Within RPBE//r2SCAN+rVV10, the reaction Sc* + F* + SiCl4(g) → ScCl* + SiFCl3(g) at a top Sc atom (originally bonded to 5 F) on ScF3(100) at its fivefold site (1.62 nm² cell) (remark: not checked against measurements) is found to have a ΔE of ligand uptake of -0.14 eV.
gas-phase Fe(C4H6)(CO)⁺ production via e⁻ + Fe(C4H6)(CO)2 → Fe(C4H6)(CO)⁺ + CO + 2e⁻ (ligand: butadiene) was studied in PBE0-D3(BJ)//ωB97X-D3(BJ) (remark: not checked against measurements; a ground state's spin is unsure), where its thermochemical onset at 0 K equals 7.77 eV.
Within optB88-vdW//rev-vdW-DF2, the reaction Rh(acac)3(g) + Al(C2H5)3(g) → RhAl(s) + 3 CH3CHO(g) + 6 C2H4(g) + 3 CO(g) (acac: acetylacetonate) (remark: this method missed its lab check, putting depositions too far uphill) is found to have an electronic energy of reaction of 6.77 eV, a Gibbs free energy of reaction at 200 °C and 1 bar partial pressure of each gas of -1.66 eV, a Gibbs free energy of reaction at 300 °C and 1 bar partial pressure of each gas of -3.23 eV and a Gibbs free energy of reaction at 400 °C and 1 bar partial pressure of each gas of -4.79 eV.
Fe in place of Ti paired with a vacancy of O at the 180° domain wall on (100) in tetragonal PbTiO3 (with a and b clamped to SrTiO3, charge +1, defect at (0.5, 0.5, 0.5) and (0.5, 0, 0.5) of the non-polar parent's cell, one defect per 65 Å² of wall, wall moving held flat) was studied in PBEsol on r2SCAN+rVV10 geometries (remark: not checked against measurements; uncorrected for its images' field, which can attract the wall), where its ΔE‡ of the domain-wall step through the defect, easier direction equals 0.231 eV, its barrier to the wall stepping through the defect in the less favourable direction equals 0.232 eV, its largest overall uphill energy for the domain wall to get past the defect, easier of the two directions equals 0.576 eV and its overall energy barrier for the domain wall to pass the defect, harder direction equals 0.576 eV.
the gas-phase ion-pair formation e⁻ + Hf(NH2)2(NMe2) → Hf(NH2)(NMe2)⁺ + NH2⁻ + e⁻ was studied in r2SCAN-D4//ωB97X-D3(BJ) (remark: not checked against measurements), where its thermochemical onset at 0 K equals 9.74 eV.
An In atom (bonded to 6 O; 3.27 Å from the defect) at interstitial H (charge -1; as H on metal; nearest metals In at 1.8 Å, In at 1.9 Å, Zn at 3.1 Å, In at 3.3 Å and Ga at 3.3 Å) in amorphous In-Ga-Zn oxide (In:Ga:Zn = 4:1:1) was studied in DFT-r2SCAN (remark: not checked against measurements; a learned potential made the glass; usually not the lowest form at this charge; without the cell's charged background, about 0.2 eV higher per unit of positive charge; with the core hole its sign may differ), where its In 1s binding energy shift in the initial-state approximation, relative to the In mean in the pristine film equals -0.39 eV and its initial-state ΔBE(In 1s) vs. the same atom without the defect equals 0.03 eV.
Within rev-vdW-DF2, AlH2(CH3)_ads → AlH(CH3)_ads + H_ads on aluminum-terminated theta-phase CuAl2(001) (remark: this method puts whole depositions too far uphill) is found to have a ΔrE for separately adsorbed species of 0.21 eV.
Within DFT-r2SCAN, Pd on Ti's site in amorphous TiN (mean over sites) (remark: not checked against measurements; a learned potential made the glass) is found to have a substitutional defect formation energy (bulk Pd and bulk Ti reservoirs) of 3.16 eV.
Within PBE0-D3(BJ)/SMD//B3LYP-D4 with no outer waters, ligand substitution in aqueous medium ([Hf(OH)4(H2O)2] + C4H6O6 ⇄ [Hf(C4H3O6)(OH)(H2O)3] + 2 H2O) (ligand, in any protonation state: L-tartrate) (remark: not checked against measurements, and ωB97M-V/SMD's mean absolute error on binding constants is 8.1 log units) is found to have a logarithmic equilibrium constant log K at 25 °C of 9.7.
The reaction Hf(NEtMe)4 → Hf(NEtMe)3* + NEtMe* (Hf(NEtMe)4 = tetrakis(ethylmethylamido)hafnium) at a full inhibitor layer of ethanol (bound by EtOH → C2H5O* + ½ H2; 5.7 per nm²), less one molecule per cell, on clean (0001) facet of Ru (simulation cell cross-section 1.57 nm²) was studied in r2SCAN+rVV10 (remark: not checked against measurements; a product has no bond to the surface, and might desorb; includes a rearrangement of the surface; the inhibitors move aside, over an unknown barrier), where its energy of the adsorbed products relative to the separated reactants equals -1.21 eV.
An N atom (bonded to 2 C, and to Hf of the surface) of intact adsorbed pyridine on OH-terminated m-HfO2(-111) (terminal OH: 2.3 nm⁻², bridging OH: 2.3 nm⁻²) (surface coverage 0.76 nm⁻²) was studied in PBEsol ΔSCF on r2SCAN+rVV10 geometries (remark: not checked against measurements), where its core-level N 1s binding-energy shift (relative to N bonded to 2 C in gaseous pyridine) equals 0.50 eV.
polar orthorhombic (Pca21) ZrO2 with Lu on 6.25% of the cation sites and compensating vacancies on 1.56% of the O sites (stress-free, one quasi-random Zr30Lu2O63 cell, single domain, axis 1 the long one and 3 along the polarization as counted from fluorite) was studied in DFT-PBEsol (remark: not checked against measurements), where its piezoelectric tensor component d33 equals -2.2 pm/V, its piezoelectric tensor component d31 equals -1.4 pm/V, its piezoelectric tensor component d32 equals -3.1 pm/V, its piezoelectric tensor component d15 equals -2.5 pm/V, its piezoelectric tensor component d24 equals 9.9 pm/V and its d33,f with in-plane substrate clamping, along c equals -3.69 pm/V.
Within transition-state theory on r2SCAN+rVV10, the reaction [C4H12NSi]H* + Hf(NMe2)4 → [C4H12NSi]Hf(NMe2)3* + HNMe2 (Hf(NMe2)4 = tetrakis(dimethylamido)hafnium) at a full inhibitor layer of bis(dimethylamino)dimethylsilane (bound by SiMe2(NMe2)2 + 2 H* → SiC4H13N* + C2H7N; 2.0 per nm²), less one molecule per cell, on model native oxide of W: a-WO3, 4.1 OH nm⁻² (supercell area 1.46 nm², p_gas = 10 Pa) (remark: not checked against measurements; one patch of a glass that a learned potential made; with estimated vibrations) is found to have a log10 k_des (k_des in s⁻¹) for the gaseous product at 250 °C of 9.5 and a lg of the reactive collision probability at the surface at 250 °C of -7.5.
O vacancy in the vicinity of the a-Al2O3/a-ZrO2 interface (at a depth of 4.2 Å in amorphous ZrO2 from interface 1, 3-fold coordinated by Zr) was studied in DFT-HSE06 (remark: one site in one model; the glass itself may hold the carrier; this method missed its lab check), where its Franck–Condon (vertical) transition level from charge +1 to 0, above Ev of a-ZrO2 equals 5.21 eV, its reorganisation energy released in charge state 0 after vertical charge transition from +1 equals 0.90 eV, its Franck–Condon (vertical) transition level from charge 0 to +1, above Ev of a-ZrO2 equals 3.31 eV, its reorganisation energy released in charge state +1 after vertical charge transition from 0 equals 1.00 eV and its ΔQ (+1/0) equals 2.8 amu^½ Å.
An O atom (bonded to 1 Ti at 1.92 Å and 3 Hf at 2.19 to 2.43 Å; bonded to the added Ti; 4.2 Å into the monoclinic HfO2(010) from the electrode's outer plane) at Ti on Hf's site (3.2 Å into the monoclinic HfO2(010) from the electrode's outer plane) in a stack of monoclinic HfO2(010) between TiN(001) electrodes with 3.7 more O per nm² was studied in r2SCAN ΔSCF (remark: atoms' shifts narrowly missed their lab check; one small model of the interface; the shift's zero is unsure by a few tenths of an eV), where its O 1s binding energy minus its mean over atoms 3 to 5.5 Å from the metal in monoclinic HfO2(010) without the defect equals 0.31 eV.
Within r2SCAN with semicore states, a Ga atom (bonded to 4 O at 1.80 to 1.92 Å) in amorphous InGaZnO4 (non-defective cell, melt-quench realization 3) (remark: such values missed their lab check; a learned potential made the glass) is found to have a ⁷¹Ga quadrupole coupling constant (C_Q) of -33.7 MHz.
The reaction N-H* + Hf(NMe2)4 → N-Hf(NMe2)3* + HNMe2 (Hf(NMe2)4 = tetrakis(dimethylamido)hafnium) at a full inhibitor layer of HCOOH (bound by HCOOH + NH2* → CHO2* + NH3; 4.3 per nm²), less one molecule per cell, on a-Si3N4 with 4.3 NH2/nm² and 4.3 NH/nm² (supercell area 1.16 nm², p_gas = 10 Pa) was studied in transition-state theory on r2SCAN+rVV10 (remark: not checked against measurements; an unconfirmed saddle; its edge-sharing tetrahedra may be unusually reactive; one patch of a glass that a learned potential made; other bonds change too; the separated products may be too high; the slab has a lower form; with estimated vibrations), where its log10 of net reaction events per site per second at 150 °C, disregarding competing reactions equals -0.1, its log10 of net reaction events per site per second at 250 °C, disregarding competing reactions equals -1.2 and its log10 of net reaction events per site per second at 350 °C, disregarding competing reactions equals -1.9.
the gas-phase dissociative electron attachment e⁻ + Rh(CO)(CNMe) → Rh(CNMe)⁻ + CO (CNMe: methyl isocyanide) was studied in B2GP-PLYP-D3(BJ)//ωB97X-D3(BJ) (remark: not checked against measurements), where its thermochemical onset at 0 K equals 0.77 eV.
oxygen vacancy near the HfO2/Si(001) interface (2.6 Å into amorphous HfO2 from interface 2, the lower (001) face of Si against HfO2, site bonded to 3 Hf) was studied in HISS (remark: one site in one model; one charge is only metastable; the glass itself may hold the carrier; a lower structure may be missing; the same calculation in HSE06 missed its lab check), where its Et − Ev (+2/+1), Si equals 1.45 eV.
[Ru(HO2)2(H2O)4]2+ in water (octahedral, singlet, ligand bound by 2 O, protonated at O ×2; ligand, in any protonation state: peroxide) was studied in B3LYP-D4/C-PCM with no outer waters, where its bond distance R(Ru–O) to the ligand equals 1.829 Å and its distance between ruthenium and the coordinated water oxygen equals 2.097 Å.
Within ωB97X-D3(BJ), an intermediate of the gas-phase oxygen transfer CoCp(CO) + N2O → CoOCp(CO) + N2 (triplet, with both the old and the new bonds) is found to have a ΔS(298 K, 1 bar) relative to separated reactants of -148.2 J/(mol K), a Hirshfeld charge of the first reactant fragment of 0.34 e and a summed atomic spin populations Σρ_spin of the reactant 1 fragment of 1.09.
Within scalar-relativistic Hartree-Fock, a pair of neutral Si and Rb atoms in vacuum (b = 0 trajectory on the lowest electronic state found, as a function of relative translational energy) (remark: not checked against measurements) is found to have a closest-approach distance at 1000 eV of 0.513 Å and a closest-approach distance at 3000 eV of 0.3352 Å.
The intrinsic-type stacking fault on the (111) plane of Ir (Fm-3m) (3% compressive strain normal to the plane, including the work done against the constant normal stress) was studied in LDA on r2SCAN geometries (remark: not checked against measurements), where its planar fault energy equals 400 mJ/m².
Within r2SCAN-D4//ωB97X-D3(BJ), the gas-phase dissociation Ni(CO)2(py) → Ni(CO)2 + pyridine (py: pyridine) (remark: not checked against measurements) is found to have a BDE at 0 K of 1.31 eV.